CPb₄Si₇ [P3m1, No. 156]
functional: HSE06 hybrid DFT
formation energy per atom: 0.7 eV/atom

SSeSi [P2₁/c, No. 14]
functional: rMS-RPBEl
calculated energy band gap: 3.3 eV

KLiNb₂S₆ [R3, No. 146], biaxially strained by +1% in the (101̄0) plane
functional: GGA-PBEsol
remark: doubtful
electron effective mass m*: 1.10 m0

Co₅MoRuTa [Pmm2, No. 25]
functional: r2SCAN meta-GGA
volume per atom: 12 Å³/atom

Ga3PAsSb [P3m1], +2% uniaxial strain along [0001]
functional: GGA-PBEsol
energy relative to the unstrained structure: 3.418 meV/atom
uniaxial stress (tension positive): 2.419 GPa

C₁₄H₆Mn₂O₆ [P1̄, No. 2], external pressure of 1.5 GPa
functional: r2SCAN+D3(BJ)
remark: doubtful
hole effective mass mh* harmonically averaged over directions: 9.240 m0

AuCuO₂ [R3̄m, No. 166]
functional: r2SCAN meta-GGA
volume per atom: 14 Å³/atom

La2Ni3MnPb4 [P-4m2]
functional: PET-OMat-S (machine-learned potential)
remark: not the ground state
formation energy per atom: -0.2 eV/atom